Crystal & Symmetry & Case & Method & Remark & Result & measured \\
\hline
Mg2Hg2SeS3 & Fmm2 & - & PBEsol & doubtful & static dielectric constant ε_0 13 & - \\
HfTa2C3 & Immm & (010)-oriented surface, 6.7 Å film & PBEsol & doubtful & density of states within about 0.2 eV of the Fermi energy 0.212 states/eV per atom & - \\
LaCuSbO & P4/nmm & (100)-oriented surface, 6.1 Å film & PW91 & - & computed E_gap 0.0 eV & - \\
Ag5PS4Cl2 & Amm2 & Si substituting for P, 1 in 4 & PBEsol & - & unit-cell edge length a 7.353 Å; cell parameter along the b axis 11.04 Å; cell length c 6.075 Å; average bond length at the dopant site (4 nearest neighbors) 2.140 Å; change in cell volume per atom 0.115 % & - \\
ordered Ga0.2Al0.8As & Cm & - & r²SCAN+D4 & doubtful & effective mass of electrons 0.33 m_0 & - \\
Ga2AlPAs2 & Imm2 & neutral gallium on the aluminum site (GaAl), 30-atom cell & PBE0@PBE & - & computed widest band gap in the vicinity of the Fermi level 2.657 eV; computed E_LUMO − E_HOMO 2.657 eV & - \\
Mo4S4SeTe3 & P3m1 & - & PET-OMat-S+D3(BJ) (machine-learned potential) & - & bulk modulus B_0 57 GPa & - \\
B1 scandium mononitride & - & - & PBEsol & doubtful: it includes the strain energy of another functional's geometry & formation enthalpy -2.1 eV/atom & formation enthalpy -75 kcal/mol (298 K) \\